First-principles data

We ran PBEsol on the band of the N-C stretch of CH2 bonded to C and N (mixed with the N-C stretch of CH3 bonded to N; the highest in wavenumber of 3 such; one mode per cell) at the reacting site before the step O-H* + O-Hf(NEtMe)3* → (O)2Hf(NEtMe)2* + HNEtMe (earlier: Hf(NEtMe)4 binds at O-H and loses NEtMe as HNEtMe) on amorphous SiO2 with 4.1 OH/nm² (cell covering 1.5 square nanometres) (remark: one small patch, and a learned potential made the glass) and found that its mean length of the stretching bonds is 1.455 Å.
We ran PBEsol on the band of the antisymmetric N-H stretch of weakly hydrogen-bonded NH2 bonded to Si (5 modes per cell) at the reacting site after the step N-H* + MoF6 → N-MoF5* + HF on β-phase Si3N4 (0001) surface with areal densities of 6.0 NH2/nm² and 6.0 NH/nm² (cell covering 1.5 square nanometres) (remark: other bonds also changed, which the equation doesn't show; the product may have lower forms) and found that its mean length of the stretching bonds is 1.021 Å.
We ran PBEsol on the band of the Al-O stretch of OH bonded to Al and Hf (one mode per cell) at the reacting site after the step O-H* + HfCl4 → O-HfCl3* + HCl on amorphous Al2O3 with 7.2 OH per nm² (1.1 nm² cell) (remark: one small patch, and a learned potential made the glass; other bonds also changed, which the equation doesn't show; the product may have lower forms) and found that its mean length of the stretching bonds is 1.821 Å.
When the band of the antisymmetric C-H stretch of CH3 bonded to C (2 modes per cell) at the reacting site after the step Ge-H* + Hf(NEtMe)4 → Ge-NEtMe* + HfH(NEtMe)3 on hydrogen-terminated germanium (100)-(2×1) with one hydrogen atom at each end of every dimer (cell covering 1.3 square nanometres) is calculated with PBEsol (remark: the product may have lower forms), the mean length of the stretching bonds is 1.103 Å.
When the band of the antisymmetric C-H stretch of CH3 bonded to N (the highest in wavenumber of 3 such; 2 modes per cell) at the reacting site after the step SiMe2(NMe2)2 → SiMe2(NMe2)* + NMe2* on m-HfO2(-111) surface without adsorbates (cell covering 1.3 square nanometres) is calculated with r²SCAN+rVV10 (remark: the product may have lower forms), the mean length of the stretching bonds is 1.089 Å and the Cartesian force constant between the bond's two atoms (along the bond) is 30.6 eV/Å².
When the band of the antisymmetric C-H stretch of CH3 bonded to Si (2 modes per cell) at the reacting site after the step Ga(CH3)3(g) → Ga(CH3)2* + CH3* (at two bonded surface atoms (bare Si and bare Si)) on otherwise H-covered Si(110) (1.3 nm² cell) is calculated with rev-vdW-DF2 (remark: the product may have lower forms), the mean length of the stretching bonds is 1.102 Å.
When the band of the antisymmetric N-C stretch of CH2 bonded to C and N (mixed with the rock of CH3 bonded to C; one mode per cell) at the reacting site before the step O-H* + O-SiH2(NEt2)* → (O)2SiH2* + HNEt2 (earlier: SiH2(NEt2)2 binds at O-H and loses NEt2 as HNEt2) on amorphous InGaZnO4 with 6.9 OH/nm² (cell covering 1.2 square nanometres) is calculated with PBEsol (remark: one small patch, and a learned potential made the glass), the mean length of the stretching bonds is 1.470 Å.